DFT results

At the r²SCAN+U level, MgFeSiO4 (space group Pnma) shows a density of 3.81 g/cm³ and an energy above competing phases of 0 meV/atom.

According to r²SCAN+U, MgMnO4 (space group Cmcm, No. 63) has a density of 3.33 g/cm³, an energy above competing phases of 256 meV/atom and a states at Fermi level of 0.16 per eV per atom.

At the r²SCAN+rVV10 level, Ga4GeSb2Te (space group I-42m, No. 121) shows a density of 5.48 g/cm³, an energy above competing phases of 5 meV/atom and a cohesive energy of 3.23 eV/atom.

According to r2SCAN meta-GGA, TiNb2O6 (space group Pmn21, No. 31) has a density of 5.36 g/cm³, an energy above competing phases of 17 meV/atom and a cohesive energy of 6.78 eV/atom.

At the r2SCAN meta-GGA level, strontium scandate (space group Cmcm, No. 63) shows a density of 4.56 g/cm³, an energy above competing phases of 32 meV/atom and a cohesive energy of 6.63 eV/atom. As measured, SrSc2O4 (Pnma) has a density of 4.59 g/cm³.

At the r²SCAN+U level, FeSb3(PO4)6 (space group R3) shows a density of 3.69 g/cm³ and an energy above competing phases of -13 meV/atom.

At the r²SCAN+U level, CaNdCoO4 (space group I4mm, No. 107) shows a density of 6.18 g/cm³ and an energy above competing phases of 17 meV/atom.

At the r2SCAN meta-GGA level, dibarium silicide (space group Pnma, No. 62) shows a density of 4.34 g/cm³, an energy above competing phases of -42 meV/atom and a cohesive energy of 3.36 eV/atom.

According to r2SCAN meta-GGA, orthorhombic MnNiSi has a density of 6.55 g/cm³, an energy above competing phases of -70 meV/atom, a cohesive energy of 4.71 eV/atom and a states at Fermi level of 0.24 per eV per atom.

At the r2SCAN meta-GGA level, CrB-type ThRu shows a density of 12.40 g/cm³, an energy above competing phases of -113 meV/atom, a cohesive energy of 6.66 eV/atom and a states at Fermi level of 0.60 per eV per atom.

According to r2SCAN meta-GGA, ZnIn (space group P63/mmc, No. 194) has a density of 7.10 g/cm³, an energy above competing phases of 23 meV/atom, a cohesive energy of 1.92 eV/atom and a states at Fermi level of 0.30 per eV per atom.

According to r2SCAN meta-GGA, BaZrTeO6 (space group P-31c, No. 163) has a density of 5.15 g/cm³, an energy above competing phases of 12 meV/atom and a cohesive energy of 5.54 eV/atom.

At the r2SCAN meta-GGA level, CsCl-type RhIn (space group Pm-3m, No. 221) shows a density of 10.99 g/cm³, an energy above competing phases of -46 meV/atom, a cohesive energy of 4.44 eV/atom and a states at Fermi level of 0.64 per eV per atom.

At the r²SCAN+rVV10 level, InGa4Sb5 (space group Imm2) shows a density of 5.63 g/cm³, an energy above competing phases of 7 meV/atom and a cohesive energy of 3.07 eV/atom.

At the r²SCAN+U level, Ni4TiGeO8 (space group Immm, No. 71) shows a density of 5.51 g/cm³ and an energy above competing phases of 95 meV/atom.

At the r2SCAN meta-GGA level, Fe2CoAl (space group Immm, No. 71) shows a density of 6.92 g/cm³, an energy above competing phases of 51 meV/atom, a cohesive energy of 4.65 eV/atom and a states at Fermi level of 0.57 per eV per atom.